DFT results

At the HSE06 level, the (101) surface of tetragonal CrCuAl [P4/nmm, no. 129] (8.3 Å film) (remark: doubtful: it includes the strain energy of another functional's geometry) shows a specific surface energy of 2.33 J m-2.
According to PBEsol, the (001) surface of orthorhombic Zr2TaGe6 [C222, no. 21] (13.9 Å film) has a work function φ of 3.71 eV.
At the MACE-MPA-0 (machine-learned potential) level, Zr3Co3Zn2Hg [Amm2] shows a ΔE_f of -0.27 eV per atom.
According to HSE06, the (100) surface of tetragonal BeAg2SnS4 [I-42m, no. 121] (10.5 Å film) has a calculated E_gap of 1.68 eV.
At the r²SCAN level, the (110) surface of tetragonal Ru2NiAl3 [P4/mmm, no. 123] (4.2 Å film) shows a specific surface energy of 2.38 J m-2.
According to MEAM (force field), the (110) surface of tetragonal CoPt2 [I4_1/amd, no. 141] (5.4 Å film) has a specific surface energy of 2.23 J m-2.
At the HSE12s level, the (11-20) surface of hexagonal Sc2SbTe [P6_3/mmc, no. 194] (10.2 Å film) (remark: doubtful: it includes the strain energy of another functional's geometry) shows a specific surface energy of 0.92 J m-2.
According to r²SCAN, a neutral Sc interstitial in Sc3InO2 [Pmmn] (24-atom cell) has a DOS near E_F (about ±0.4 eV) of 0.548 states/eV per atom.